| Formula | Space group | System | Method | Result | measured |
|---|---|---|---|---|---|
| B7Sc2W5(131) | Cmcm | - | DFT (r2SCAN) | surface energy 2.83 J/m² | - |
| PSe2Ti2(0001) | R-3m | - | DFT (r2SCAN) | workfunction 5.46 eV | - |
| La2O8SSi | I-4 | - | r2SCAN+rVV10 | computed energy gap 4.65 eV | - |
| CuAu-I Ga0.5Al0.5As | - | - | DFT (r2SCAN) | B_0 74 GPa | - |
| Na4Nb2S11(100) | C2 | - | DFT (r2SCAN) | surface energy 0.17 J/m² | - |
| Co2GeSi | P21 | - | DFT (r2SCAN) | calculated density 8.07 g/cc; E_hull (compound itself excluded from the hull) 71 meV atom⁻¹; crystal binding energy relative to isolated atoms 4.70 eV per atom; DOS at E_F 0.19 per eV per atom | - |
| Bi2In7Se12 | R-3m | no spin | r2SCAN+rVV10 | calculated density 5.95 g/cc; crystal binding energy relative to isolated atoms 3.22 eV per atom; DOS at E_F 0.09 per eV per atom | - |
| Al2InSb3 | P-4m2 | - | r2SCAN+rVV10 | computed direct gap E_g^dir 1.18 eV | - |
| NiZn2 | P-62m | - | DFT (r2SCAN) | B_0 140 GPa | - |
| Hf8N12Ra3(0001) | P-3m1 | - | DFT (r2SCAN) | surface energy 0.07 J/m² | - |
| Li5In2SbTe2S6 | P2 | - | r2SCAN+rVV10 | total magnetic moment per atom 0.00 μB/atom | - |
| B2BaGeO6(10-14) | R-3 | - | r2SCAN+rVV10 | E_vac − E_VBM (semilocal DFT) 6.95 eV; semilocal EA 1.98 eV | - |
| BiNa7S2 | I4_1md | - | r2SCAN+rVV10 | total magnetic moment per atom 0.00 μB/atom | - |
| Cs2PtTe2 | Cmmm | - | r2SCAN+rVV10 | atomic volume 37.6 Å^3/atom | - |
| Li2Ni2Ga3 | Cmmm | (001) surface, no spin | DFT (r2SCAN) | workfunction 3.75 eV | - |
| TiSi2 (titanium disilicide) | Cmmm | (131) slab | DFT (r2SCAN) | workfunction 4.49 eV | TiSi2 (Fddd): work function 3.95 eV |
| F3H4MgN | I4/mcm | face: (0 0 1) | DFT (r2SCAN) | {001} Wulff area fraction 16 % | - |
| ZrGe2 (zirconium digermanide) | Cmcm | (010) slab | DFT (r2SCAN) | surface energy 1.36 J/m² | - |
| P4SiSnZn2 | I-4 | - | hybrid DFT (HSE06) | computed direct gap E_g^dir 2.17 eV | - |
| Hf2Nb2Ge2C3 | P-3m1 | - | DFT (r2SCAN) | E_form -0.65 eV per atom | - |
| Mg3N9Sc7 | Amm2 | point defect He(i) | DFT (r2SCAN) | change in total magnetic moment of the cell on adding one He atom 0.00 μB | - |
| BeNb4NiSi2Ta4 | P4 | - | DFT (r2SCAN) | calculated density 10.76 g/cc; E_hull (compound itself excluded from the hull) 19 meV atom⁻¹; crystal binding energy relative to isolated atoms 6.74 eV per atom; DOS at E_F 0.71 per eV per atom | - |
| HfO12Pb2PtSn2 | P2/c | - | r2SCAN+rVV10 | atomic volume 12.3 Å^3/atom | - |
| ordered inverse spinel magnesium orthostannate | P4_122 | - | DFT (r2SCAN) | shear modulus of elasticity 75 GPa; elastic modulus 192 GPa | - |